Compound  Case  Method  Remark  Result
SO2Cl2 adsorbed on the hydroxylated (0001) surface of α-Al2O3, with 15.3 bridging OH groups per nm²  not dissociated, surface concentration 0.73E14 cm-2  r2SCAN+rVV10  not checked against measurements  electronic adsorption energy ΔE_ads, exothermic negative -0.50 eV
hcp Ru (11-24)[1-100] symmetrical tilt grain boundary containing Ta  sitting substitutionally on Ru positions, solute excess counted as 1.55 solute atoms per nm²  PBEsol + Landauer transport  the same calculation in r2SCAN missed its lab check on pure metals' clean boundaries; may not be converged  additional specific resistance due to the solute -0.008 fΩ m²; specific resistance 0.734 fΩ m²; ⟨R⟩, average electron reflection probability 56.3 %; conductance per area from the Landauer formula 0.7671 ×10¹⁵ S/m²